Calculated properties

Calculations on CoPdS2 in C2 with DFT-r2SCAN yield a G-modulus of 22 GPa and an elastic modulus of 60 GPa.

With r2SCAN+rVV10, we obtain for intermetallic Nb₅ZnGa₃ in P6₃/mcm, hexagonal (no spin) a G-modulus of 89.2 GPa and an elastic modulus of 229 GPa.

Calculations on ordered U₂Co₂Ga₀.₅Al₀.₅ in P4/m, tetragonal with DFT-r2SCAN yield a G-modulus of 33 GPa and an elastic modulus of 90 GPa.

Calculations on the lithium palladium telluride Li₁₅PdTe₈ in F4̄3m, cubic with DFT-r2SCAN yield a G-modulus of 13 GPa and an elastic modulus of 34 GPa.

With DFT-r2SCAN, we obtain for AsCa₃P in Ibca, orthorhombic a G-modulus of 18 GPa and an elastic modulus of 47 GPa.

Calculations on La2CuAlO6 in P21/c with r2SCAN+U yield a G-modulus of 63 GPa and an elastic modulus of 165 GPa.

Calculations on the calcium telluride CaTe in P6₃/mmc, hexagonal with DFT-r2SCAN yield a G-modulus of 26 GPa and an elastic modulus of 63 GPa.

Calculations on BeN₂Si in Pmc2₁, orthorhombic with DFT-r2SCAN yield a G-modulus of 189 GPa and an elastic modulus of 450 GPa.